a-Si₃N₄ surface at coverages of 4.3 nm⁻² for NH₂ and 4.3 nm⁻² for NH, Si atom (bonded to 4 Cl, and to N of the surface) of intact adsorbed SiCl4, coverage 0.86 per nm²
functional: r2SCAN+rVV10
remark: one small patch, and a learned potential made the glass; the surface is metastable, as it has a lower form; a bond of the surface opens
shortest Si-Cl bond distance: 2.08 Å
largest bonded Si–Cl distance: 2.37 Å
adsorbate–substrate bond distance d(Si–N): 1.72 Å
z coordinate relative to the highest non-hydrogen atom of the slab without adsorbate: 0.5 Å

am-SiO₂ with a surface OH concentration of 4.1 per nm², Si atom (in Cl5Si2; bonded to 3 Cl and Si) of the adsorbed product of the step O-H* + Si2Cl6 → O-Si(SiCl3)Cl2* + HCl (SiCl3 = trichlorosilyl), coverage 0.69 per nm²
functional: r2SCAN+rVV10
remark: one small patch, and a learned potential made the glass; the surface is metastable, as it has a lower form; the product may have lower forms
shortest Si-Cl bond distance: 2.03 Å
largest bonded Si–Cl distance: 2.07 Å
d(Si–Si): 2.33 Å
z coordinate relative to the highest non-hydrogen atom of the slab without adsorbate: 1.0 Å

(2×2)-O/Ru(0001) (0.25 ML, hcp hollow), Si atom (bonded to 3 Cl and Si) of intact adsorbed Si2Cl6, coverage 0.99 per nm²
functional: r2SCAN+rVV10
remark: at best metastable, as a reacted form is lower
shortest Si-Cl bond distance: 2.04 Å
largest bonded Si–Cl distance: 2.20 Å
d(Si–Si): 2.48 Å
z coordinate relative to the highest non-hydrogen atom of the slab without adsorbate: 2.3 Å

(2×2)-O_fcc/Ir(111) at θ_O = 0.25, Si atom (in Cl3Si; bonded to 3 Cl, and to O of the surface) of reacted SiCl4 (split into Cl3Si (on Ir and O) and Cl (on Ir)), coverage 0.98 per nm²
functional: r2SCAN+rVV10
remark: other products may be lower
shortest Si-Cl bond distance: 2.02 Å
largest bonded Si–Cl distance: 2.13 Å
adsorbate–substrate bond distance d(Si–O): 1.57 Å
z coordinate relative to the highest non-hydrogen atom of the slab without adsorbate: 1.9 Å

HfO₂(1̄11) (monoclinic, hydroxylated, 2.3 terminal OH nm⁻² + 2.3 bridging OH nm⁻²), Si atom (in Cl5Si2; bonded to 3 Cl and Si, and to O of the surface) of reacted Si2Cl6 (split into Cl5Si2 (on Hf and O) and Cl (on Hf)), coverage 0.76 per nm²
functional: r2SCAN+rVV10
remark: other products may be lower
shortest Si-Cl bond distance: 2.15 Å
largest bonded Si–Cl distance: 2.17 Å
d(Si–Si): 2.33 Å
adsorbate–substrate bond distance d(Si–O): 1.79 Å
z coordinate relative to the highest non-hydrogen atom of the slab without adsorbate: 0.9 Å

clean Ge(100)-p(2×2) surface with asymmetric dimers, Si atom (in Cl3Si; bonded to 3 Cl, and to Ge of the surface) of reacted SiCl4 (split into Cl3Si (on Ge) and Cl (on Ge)), coverage 0.78 per nm²
functional: r2SCAN+rVV10
remark: other products may be lower
shortest Si-Cl bond distance: 2.04 Å
largest bonded Si–Cl distance: 2.06 Å
adsorbate–substrate bond distance d(Si–Ge): 2.35 Å
z coordinate relative to the highest non-hydrogen atom of the slab without adsorbate: 1.7 Å

am-InGaZnO₄ with a surface OH concentration of 6.9 per nm², Si atom (in Cl4Si2; bonded to 3 Cl and Si) of the adsorbed product of the step O-H* + O-Si(SiCl3)Cl2* → (O)2Si(SiCl3)Cl* + HCl (earlier: Si2Cl6 binds at O-H and loses Cl as HCl; SiCl3 = trichlorosilyl), coverage 0.86 per nm²
functional: r2SCAN+rVV10
remark: one small patch, and a learned potential made the glass; the surface is metastable, as it has a lower form; the product may have lower forms
shortest Si-Cl bond distance: 2.04 Å
largest bonded Si–Cl distance: 2.06 Å
d(Si–Si): 2.33 Å
z coordinate relative to the highest non-hydrogen atom of the slab without adsorbate: 1.9 Å

clean MgO(100) surface, Si atom (bonded to 3 Cl and Si, and to O of the surface) of intact adsorbed Si2Cl6, coverage 0.71 per nm²
functional: r2SCAN+rVV10
remark: a bond of the surface opens
shortest Si-Cl bond distance: 2.13 Å
largest bonded Si–Cl distance: 2.27 Å
d(Si–Si): 2.40 Å
adsorbate–substrate bond distance d(Si–O): 1.65 Å
z coordinate relative to the highest non-hydrogen atom of the slab without adsorbate: 2.2 Å

bare (0001) surface of α-Al₂O₃, Si atom (bonded to 4 Cl) of intact adsorbed SiCl4, coverage 0.73 per nm²
functional: r2SCAN+rVV10
remark: at best metastable, as a reacted form is lower
shortest Si-Cl bond distance: 2.00 Å
largest bonded Si–Cl distance: 2.09 Å
z coordinate relative to the highest non-hydrogen atom of the slab without adsorbate: 3.5 Å

clean Rh(111), Si atom (in Cl2Si; bonded to 2 Cl, and to 3 Rh of the surface; one of 2 alike) of reacted Si2Cl6 (split into 2 × Cl2Si (on Rh) and 2 × Cl (on Rh)), coverage 1.01 per nm²
functional: r2SCAN+rVV10
remark: other products may be lower
shortest Si-Cl bond distance: 2.05 Å
largest bonded Si–Cl distance: 2.15 Å
length of the shortest bond from silicon to surface rhodium: 2.24 Å
max. Si-Rh bond length (adsorbate-substrate): 2.84 Å
z coordinate relative to the highest non-hydrogen atom of the slab without adsorbate: 1.9 Å

AlN(101̄0) surface with every topmost Al capped by one OH and every topmost N by one H, Si atom (in Cl3Si; bonded to 3 Cl, and to O of the surface) of reacted SiCl4 (split into Cl3Si (on O) and Cl (with no bond to the surface)), coverage 1.08 per nm²
functional: r2SCAN+rVV10
remark: the surface is metastable, as it has a lower form; other products may be lower
shortest Si-Cl bond distance: 2.02 Å
largest bonded Si–Cl distance: 2.06 Å
adsorbate–substrate bond distance d(Si–O): 1.59 Å
z coordinate relative to the highest non-hydrogen atom of the slab without adsorbate: 1.5 Å

clean Mo(110), Si atom (bonded to 3 Cl and Si; one of 2 alike) of intact adsorbed Si2Cl6, coverage 0.89 per nm²
functional: r2SCAN+rVV10
remark: at best metastable, as a reacted form is lower
shortest Si-Cl bond distance: 2.04 Å
largest bonded Si–Cl distance: 2.07 Å
d(Si–Si): 2.33 Å
z coordinate relative to the highest non-hydrogen atom of the slab without adsorbate: 3.6 Å